First-principles data

When CaAg5SbO6 (space group P-31c) is calculated with r²SCAN, the average volume per atom is 14 A^3/atom. We ran r²SCAN+U+rVV10 on CoSnBr6 (space group C2/c) and found that its Co 3d orbital occupancy per atom is 7.3, its Co 3d-band center vs. VBM (occupied states) is -3.24 eV, its Sn 5s orbital occupancy per atom is 1.2, its Sn 5s-band center vs. VBM (occupied states) is -7.54 eV, its Sn 5p orbital occupancy per atom is 1.9 and its Br 4p orbital occupancy per atom is 5.4. We ran r²SCAN on CaGe<sub>2</sub>Pt (space group Immm) and found that its mean Ca Bader volume is 13.5 Å³, its mean Pt Bader volume is 24.8 Å³ and its mean Ge Bader volume is 20.2 Å³. When BiCoSn<sub>4</sub> (space group C2/c) is calculated with r²SCAN, the ρλ figure of merit along the worst transport axis is 31.2 ×10⁻¹⁶ Ω m² and the spin polarization of the current is 30 %. When Cu<sub>5</sub>Si<sub>2</sub> (space group Cmcm) is calculated with r²SCAN, the volume-specific absorption cross-section σ<sub>abs</sub>/V of a small sphere in H₂O (400–700 nm) is 24 μm²/μm³ and the volume-specific absorption cross-section σ<sub>abs</sub>/V of a small sphere in H₂O (700–1350 nm) is 1.3 μm²/μm³. When AsLa<sub>3</sub>O<sub>3</sub> (space group C2/m) is calculated with r²SCAN, the calculated electronic band gap is 1.3 eV. We ran r²SCAN on In<sub>5</sub>IrY (space group P4/mmm) and found that its bare conduction-electron plasma energy E<sub>p</sub> is 4.77 eV, its minimum unscreened plasma energy over polarizations is 4.12 eV, its lowest-energy plasmon is 12.47 eV, its solar absorptance of an opaque sample is 40 %, its VLT (10 nm film) is 20 % and its spectral width of the indefinite-permittivity range is 0.00 eV. We ran r²SCAN on KBaLaF6 (space group P-6) and found that its hull distance is 0.0 meV atom⁻¹, its E<sub>coh</sub> is 5.43 eV atom⁻¹ and its D<sub>calc</sub> is 4.85 g/cc.